- TiV3O9 (Cc): r2SCAN+U (remark: without LO-TO splitting) highest phonon wavenumber at q = 0 (without LO–TO splitting) 1009 cm⁻¹
- La$_3$Pt$_2$ (R$\bar{3}$): phonons alone in r2SCAN, at 300 K electron λ$_{mfp}$ (300 K, r2SCAN) 1.4 nm
- cadmium germanium diphosphide chalcopyrite, (116) surface plane: r2SCAN+rVV10 surface energy 0.92 J/m^2
- Ba2BiH (P4/nmm): DFT (r2SCAN) formation energy per atom -1.03 eV atom⁻¹
- Ir2DySi2 (104) surface (P4/nmm): DFT (r2SCAN) surface energy 1.90 J/m^2
- In$_3$GaO$_6$ (R$\bar{3}$): DFT (r2SCAN) r2SCAN-calculated ε$_{inf}$ 4.21
- Ba$_2$YAg$_5$Se$_6$ (C2/m): DFT (r2SCAN) crystallographic density D$_x$ 6.32 g/cm³, energy relative to competing phases -5 meV atom⁻¹, cohesive energy of the solid 3.88 eV atom⁻¹
- inverse spinel diiron nickel tetraoxide (Imma), temperature: 300: Boltzmann equation in the hybrid HSE06 phonon ⟨Γ/ω⟩ at 300 K (HSE06, BTE) 1.39 %, coherence fraction κ$_C$/κ$_L$ at 300 K (HSE06, BTE) 1.80 %
- K$_3$GdI$_6$ (C2): r2SCAN+rVV10 crystallographic density D$_x$ 3.71 g/cm³, energy relative to competing phases 40 meV atom⁻¹, cohesive energy of the solid 3.21 eV atom⁻¹
- B2 YMg (Pm$\bar{3}$m): DFT (r2SCAN) crystallographic density D$_x$ 3.39 g/cm³, energy relative to competing phases -25 meV atom⁻¹, cohesive energy of the solid 3.04 eV atom⁻¹, Fermi-level density of states 1.18 per eV per atom
- Ag$_2$GeTeS$_2$ (Imm2): ensemble Monte Carlo (on r2SCAN's valleys corrected by HSE06) percentage fall in electron velocity from its maximum on doubling the field 14 %, electron v$_d$,max 1.23 10⁷ cm/s, field required for 90% of maximum electron velocity 9.1 kV/cm, μ$_e$ along the field (Monte Carlo) 1600 cm²/(V s), transient electron drift velocity averaged over the initial 50 nm at 100 kV/cm 1.94 10⁷ cm/s
- HgCrTeO$_6$ (C2/c): hybrid DFT (HSE06) calculated VBM–CBM gap 2.86 eV
- Sc$_2$O$_2$Se (P$\bar{3}$m1), temperature: 300: DFT (r2SCAN) lattice thermal conductivity along the most conductive direction at 300 K (BTE, r2SCAN) 12.70 W/(m K), average lattice thermal conductivity κ$_L$ at 300 K without isotope scattering (Boltzmann transport equation, r2SCAN) 12.52 W/(m K), r2SCAN four-phonon scattering fraction for heat-carrying modes at 300 K 4.81 %, thermal-conductivity-weighted median phonon mean free path at 300 K from r2SCAN BTE calculations 29.7 nm, r2SCAN phonon thermal conductivity in the a direction at 300 K from Boltzmann transport theory 12.70 W/(m K), lattice contribution to the thermal conductivity along b at 300 K (Boltzmann transport, r2SCAN meta-GGA) 12.70 W/(m K)
- Ga$_4$SnO$_7$ (Pmn2$_1$): hybrid DFT (HSE06) largest principal value of the lattice thermal conductivity tensor at 300 K (HSE06, phonon BTE) 4.43 W/(m K)
- Hf$_2$Sn (Pnma): G0W0@r2SCAN G0W0 electron lifetime at 2 eV 5.5 fs, electron λ$_{inel}$ (2 eV, G₀W₀) 1.8 nm, electron λ$_{inel}$ (5 eV, G₀W₀) 0.4 nm, G0W0 hole lifetime at 2 eV 4.1 fs, inelastic mean free path (IMFP) of 2 eV holes from G₀W₀ 1.0 nm
- Ag3Au2Sn (Fddd): DFT-PBEsol bulk modulus 123 GPa